First-principles data

rock-salt ScSb [Fm-3m], r2SCAN structure
functional: LAK + Boltzmann transport with a constant mean free path
remark: the same calculation in r2SCAN missed its lab check; without dispersion, so weakly bound layers or chains may lie too far apart; the mean Hall coefficient's sign depends on the scattering that is assumed
ordinary R$_{H}$ at 295 K (low-field limit, negative if electron-like): -5.33 ×10⁻¹⁰ m³/C

HfN [Fm$\bar{3}$m, cubic], Co diffusion via vacancies, replacing nitrogen, paired with a vacancy on the N sublattice, rich limits from elemental solids or vacancy formation energy falling to zero, secondary compounds ignored
functional: optB86b-vdW on r2SCAN geometries
remark: the same calculation in r2SCAN missed its lab check; diffusion in real samples may be far faster
activation energy of diffusion with equilibrium vacancies, Hf-rich: 2.86 eV
activation energy of diffusion with equilibrium vacancies, N-rich: 4.52 eV

bare, unpassivated (0001) surface of the α polymorph of Al$_{2}$O$_{3}$, Cl atom (bonded to Al, and to Al of the surface) of intact adsorbed AlMe2Cl, surface coverage 0.73 nm⁻²
functional: r2SCAN ΔSCF on r2SCAN+rVV10 geometries
remark: not checked against measurements
core-level Cl 2p3/2 binding-energy shift (relative to Cl bonded to Al in gaseous AlMe2Cl): -0.45 eV
initial-state part of the Cl 2p3/2 shift (relative to Cl bonded to Al in gaseous AlMe2Cl): 0.64 eV
final-state (screening) part of the Cl 2p3/2 shift (relative to Cl bonded to Al in gaseous AlMe2Cl): -1.09 eV

a free-standing (-101) film of 8 cation layers cut from monoclinic (P21/c) ZrO2, with 1 × (O replaced by NH) on each face per 35 Å² cell
functional: HSE06 on r2SCAN+rVV10 geometries
remark: not checked against measurements
E$_{surf}$ (mean of both faces, relative to the crystal and free NH3 and H2O at 0 K): 1.80 J m-2
total energy referenced to the monoclinic (P21/c) bulk crystal and isolated NH$_{3}$ and H$_{2}$O at T = 0 K: 498.1 meV per cation
energy of reaction of the bare film with NH$_{3}$ to release H$_{2}$O, per O replaced by NH (exothermic if negative): 0.967 eV

56° asymmetrical ($\bar{1}$ 1 $\bar{1}$0)//(1 0 1) boundary in C11b-structured MoSi$_{2}$
functional: r2SCAN + Landauer transport
remark: this method missed its lab check on pure metals' clean boundaries; a form of nearly equal energy has another resistance; sensitive to the cell, as the crystal has few channels
areal resistance: 22.5 fΩ m²
R̄ (incident from ($\bar{1}$ 1 $\bar{1}$0) grain): 74.8 %
R̄ (incident from (1 0 1) grain): 73.8 %
Landauer G/A: 0.03303 ×10¹⁵ S/m²

(01$\bar{1}$1) Ni$_{2}$Al$_{3}$ surface [P$\bar{3}$m1, trigonal], outer planes as cut: Ni/Al/Ni/Al at depths of 0.0/0.5/1.1/1.4 Å, axes: 4.0 × 4.0 × 4.9 Å
functional: rev-vdW-DF2
remark: not checked against measurements
electron work function: 4.68 eV

Ag at the coincidence interface of Cu(001) with TiN(001), one solute atom per 0.83 nm², matched at 13:9 surface cells, rotated by 33.7°, TiN strained by 1.5% and 1.5%
functional: r2SCAN
remark: not checked against measurements; an idealized interface, with no sites tried inside the TiN
segregation energy at the preferred site with respect to the substitutional position in bulk Cu (negative = exothermic): -0.59 eV

Ge(100)-(2×1) with H-Ge-Ge-H surface dimers, reaction Ge-H* + BCl3 → Ge-BCl2* + HCl (ligand exchange on a hydrogen-ended surface), in-plane supercell area 1.28 nm²
functional: ωB97M-V//r2SCAN+rVV10
remark: not checked against measurements
activation energy with respect to the adsorbed reactant: 1.54 eV
apparent barrier referenced to separated reactants: 1.30 eV
barrier for the back reaction of the adsorbed products: 1.04 eV
effective energy barrier including the desorption step (largest climb from any state to any later state): 1.54 eV

single Sb adatom on the Cu(111) surface
functional: r2SCAN+rVV10
nearest-neighbor Cu distance at the saddle point of the minimum-barrier hop: 2.47 angstrom
height above the topmost atom of the clean surface at the saddle point of the lowest-barrier hop: 1.99 angstrom
q$_{Bader}$(TS), lowest-barrier hop: 0.06 e
absolute value of the Hirshfeld-projected spin moment on the adatom, easiest-hop TS: 0.00 μB

O dangling bond on a single Si near the SiO$_{2}$/Si(001) interface (model 2), d$_{int}$ = 3.8 Å (in a-SiO$_{2}$, from interface #2)
functional: HSE06
remark: one site in one model; shallow levels aren't counted; its depth differs with its charge
charge state stable for all Fermi levels in the Si band gap: -1 e

amorphous SiO$_{2}$ with 4.1×10¹⁴ OH/cm², reaction O-H* + Hf(NMe2)4 → O-Hf(NMe2)3* + HNMe2 (Hf(NMe2)4 = tetrakis(dimethylamido)hafnium) at a full inhibitor layer of HCOOH (bound by HCOOH + OH* → CHO2* + H2O; 4.1 per nm²), less one molecule per cell,, cell footprint 1.45 nm², gas pressure set to 10 Pa
functional: transition-state theory on ωB97M-V//r2SCAN+rVV10
remark: not checked against measurements; from a constrained structure, not a true saddle; one patch of a glass that a learned potential made; the slab has a lower form; with estimated vibrations
log10 of the net rate per site in s⁻¹ at 150 °C, for this reaction in the absence of competing ones: 4.1
log10 of the net rate per site in s⁻¹ at 250 °C, for this reaction in the absence of competing ones: 3.6
log10 of the net rate per site in s⁻¹ at 350 °C, for this reaction in the absence of competing ones: 2.3

free pair of neutral bromine and krypton atoms, lowest state found, referenced to the free atoms
functional: scalar-relativistic ωB97M-V
remark: not checked against measurements
two-body interaction energy at 0.7 Å separation: 638.1 eV
two-body interaction energy at 0.8 Å separation: 390.8 eV
two-body interaction energy at 0.9 Å separation: 253.9 eV
two-body interaction energy at 1 Å separation: 170.7 eV
two-body interaction energy at 1.1 Å separation: 116.0 eV
two-body interaction energy at 1.2 Å separation: 79.09 eV

polar orthorhombic (Pca21) ZrO2 with Gd on 3.12% of the cation sites, Sc on 3.12% of the cation sites and compensating vacancies on 1.56% of the O sites, stress-free, one quasi-random Zr30GdScO63 cell, uniform polarization reversal with the polar and spacer layers swapping roles
functional: LDA
remark: the same calculation in r2SCAN+rVV10 missed its lab check; real films switch at far lower fields
homogeneous-switching coercive field from the path's steepest slope, forward: 9.8 MV/cm
intrinsic coercive field for backward switching, from the steepest slope of the energy path: 8.2 MV/cm

gas-phase reaction Sn(OtBu)2 → Sn(OtBu) + OtBu
functional: r2SCAN-D4//PBE0-D3(BJ)
remark: not checked against measurements
BDE at 298 K: 331.1 kJ mol⁻¹

splitting of Co(PF$_{3}$)$_{4}$* into Co(PF$_{3}$)$_{3}$* and PF$_{3}$* on the CoSi$_{2}$(111) surface with silicon as the outermost layer
functional: RPBE//rev-vdW-DF2
remark: the surface itself rearranges; the saddle is mainly another motion than the bond's breaking
activation barrier relative to the adsorbed reactant: 1.01 eV

the gas-phase dissociative ionization e⁻ + WFCl → WF⁺ + Cl + 2 e⁻
functional: ωB97M-V//ωB97X-D3(BJ)
remark: not checked against measurements; a ground state's spin is unsure
0 K thermochemical limit for the reaction: 13.03 eV

epitaxial Al$_{0.25}$Ga$_{0.75}$N on GaN(0001) with no misfit strain relaxation, Ga atom (bonded to 1 H at 1.83 Å and 4 N at 1.99 to 2.02 Å; bonded to the added H; 1.6 Å into the Al0.25Ga0.75N from the interface at the Ga face (0001) of GaN) at interstitial H (charge -1; 2.3 Å into the Al0.25Ga0.75N from the interface at the Ga face (0001) of GaN) in a stack
functional: HSE06 ΔSCF
remark: atoms' shifts narrowly missed their lab check; one small model of the interface; the alloy is an ordered stand-in
ΔBE (Ga 2p, same atom, with defect minus without): -0.72 eV

extra copper atom in a bond-switched, ordinary-density glassy SiO$_{2}$ model, charge state +1, ground-state site in each structural model, averaged over models
functional: r2SCAN
remark: the glass is a bond-switching model
Q$_{B}$(Cu): 0.75 e
net magnetic moment (spin): 0 μB

gas-phase dissociative electron attachment e⁻ + ZnEtCl → ZnEt⁻ + Cl
functional: ωB97M-V//ωB97X-D3(BJ)
remark: not checked against measurements
0 K thermochemical limit for the reaction: 3.88 eV

dipolar dissociation (DD) channel e⁻ + AuF$_{3}$ → F⁻ + [AuF$_{2}$]⁺ + e⁻ (gas phase)
functional: B2GP-PLYP-D3(BJ)//ωB97X-D3(BJ)
remark: not checked against measurements
0 K thermochemical limit for the reaction: 10.42 eV

tetragonal (P42/nmc) ZrO2 with Ce on 6.25% of the cation sites, stress-free, one quasi-random Zr30Ce2O64 cell
functional: r2SCAN
smallest pseudocubic lattice constant: 5.114 angstrom
intermediate pseudocubic lattice parameter: 5.116 angstrom
long-axis lattice parameter of the pseudocubic cell: 5.244 angstrom

gas-phase adduct of NbCl$_{5}$ with SiH$_{3}$N(CH$_{3}$)$_{2}$ preceding ligand exchange to Nb(N(CH$_{3}$)$_{2}$)Cl$_{4}$ and SiH$_{3}$Cl, total electron spin 0
functional: PBE0-D3(BJ)//ωB97X-D3(BJ)
remark: not checked against measurements
enthalpy minus the summed enthalpies of the isolated reactants, all at 298 K: -71.6 kJ mol⁻¹

CH$_{3}$-terminated Si(111) (one CH$_{3}$ per surface Si atom), O atom (in CO2; bonded to C, and to Si of the surface) of reacted CO2 (turned into C2H3O2 (with CH3 from the slab, on Si)), surface coverage 0.87 nm⁻²
functional: PBEsol ΔSCF on r2SCAN+rVV10 geometries
remark: not checked against measurements; other products may be lower
O 1s core-electron binding energy shift (ΔCEBE) relative to O bound to C in an isolated CO$_{2}$ molecule: -4.80 eV

wurtzite GaN [P63mc], B on Ga's site next to a vacancy of Ga, net spin 1 μB at charge -2 and 0 μB at charge -3
functional: DD-r2SCAN
remark: from an extrapolated curve; such barriers missed their lab check, and real ones can be far lower
E$_{b}$,p (classical, CC diagram, q = -3 before capture): 1.70 eV

the reaction Ru(C2H5)Cl(CO)3* → RuCl(CO)3* + C2H5* on Al-terminated RuAl(100)
functional: rev-vdW-DF2
TS Ru···C distance (bond cleavage): 2.48 angstrom
ν$_{imag}$ of the transition state (magnitude, slab frozen): 284 cm⁻¹
net charge on the adsorbate at the saddle point (Bader partitioning): -1.87 e
zero-point vibrational energy correction to the forward reaction barrier: -0.09 eV

reaction of the silicon oxynitride model cluster Si(OSiH$_{3}$)$_{2}$(OH)-NHSiH$_{3}$ with aqueous F⁻ to break the Si–N bond, associative pathway, 3 additional explicit waters, etchant concentration 1 mol/L
functional: LC-ωPBE-D3(BJ)/SMD//B3LYP-D4
remark: this method missed its lab check
relative free energy ΔG of the adduct INT3 at 25 °C with the separated reactants as reference: 47.7 kJ mol⁻¹
ΔG(separated reactants → product complex) at 25 °C: 16.5 kJ mol⁻¹

low-density a-InGaZnO$_{4}$ (ρ = 5.24 g/cm³), O atom (of a hydroxyl; neighbours Zn at 1.97 Å (which has 5 O), In at 2.14 Å (6 O); H at 0.978 Å; 0.98 Å from the defect) at interstitial H (charge -1; as a hydroxyl; nearest metals Zn at 2.5 Å, In at 2.7 Å, In at 2.9 Å, Zn at 3.0 Å and In at 3.4 Å)
functional: LAK on r2SCAN geometries
remark: such values missed their lab check; a learned potential made the glass; the structure isn't a minimum in HSE06; it may ionize in a larger cell; metals trap two of the electrons, and in HSE06 such forms are almost never as stable as charge +1; the sign means little, as η is near 1
C_Q(¹⁷O): -5.48 MHz
quadrupolar asymmetry parameter η$_{Q}$: 0.95

clean Si0.75Ge0.25(001)-2×1, strained to the lattice of Si (−1.0%), reaction PH3(g) → PH2* + H* (dissociative adsorption) at the two atoms of one dimer (bare Si and bare Si), 2.36 nm² cell
functional: transition-state theory on r2SCAN+rVV10
remark: this method missed its lab check on barriers; one random arrangement of the alloy
log10 of the rate in s⁻¹ per unoccupied site for gas-phase reactant at 1 Torr crossing the barrier at 800 °C: 4.6
log10 of the rate in s⁻¹ per unoccupied site for gas-phase reactant at 1 Torr crossing the barrier at 1000 °C: 4.3
base-10 logarithm of the rate constant (s⁻¹) at 400 °C, with the adsorbed state as the initial state: 6.5
base-10 logarithm of the rate constant (s⁻¹) at 600 °C, with the adsorbed state as the initial state: 7.9
base-10 logarithm of the rate constant (s⁻¹) at 800 °C, with the adsorbed state as the initial state: 8.8
base-10 logarithm of the rate constant (s⁻¹) at 1000 °C, with the adsorbed state as the initial state: 9.4

w-Al$_{0.75}$Sc$_{0.25}$N:B with B at 8.33% of cation sites, (0001) film under -2% biaxial strain, one quasirandom Al$_{32}$Sc$_{12}$B$_{4}$N$_{48}$ supercell, lowest of the unconstrained polarization-reversal paths found, 48 f.u. reversed
functional: PBEsol
remark: not checked against measurements
activation barrier for ferroelectric switching: 48.8 meV per formula unit

ordered Hf$_{0.5}$Zr$_{0.5}$O$_{2}$ [Pc, monoclinic], substitutional N on the O site, polar orthorhombic phase, Hf and Zr in alternate (001) planes, charge +2, spin 1/2, on the O site with 2 Hf and 1 Zr at a mean 2.11 Å, about C1 symmetry, nucleus: Hf with 6 O at 1.99 to 2.29 Å and 1 N at 2.10 Å, 2.1 Å from the atom with the most spin
functional: PBEsol on HSE06 geometries
remark: the isotropic part lacks core polarization
¹⁷⁷Hf isotropic hyperfine parameter a$_{iso}$: -13.8 MHz
¹⁷⁷Hf dipolar HFC A$_{dip}$ (A∥ = A$_{iso}$ + 2A_dip): 2.19 MHz

dissociation of adsorbed SiHF$_{3}$ into adsorbed SiHF$_{2}$ and an adsorbed F atom on Si-terminated MnP-type RhSi(011) (axes b < a < c)
functional: rev-vdW-DF2
remark: not checked against measurements
Δ$_{r}$E for separately adsorbed species: -1.10 eV

aqueous cleavage of the Si-O bond of Si(OSiH3)3-OH (a cluster model of SiO2) by OH⁻, associative pathway, 3 additional explicit waters, etchant concentration 1 mol/L
functional: PBE0-D3(BJ)/SMD//B3LYP-D4
remark: this method missed its lab check
overall free-energy barrier ΔG‡ (25 °C, largest climb from the reactants or any earlier minimum): 75.0 kJ mol⁻¹
decadic logarithm of the Eyring–Polanyi rate per bond in s⁻¹ at 25 °C with etchant at 1 mol dm⁻³: -0.3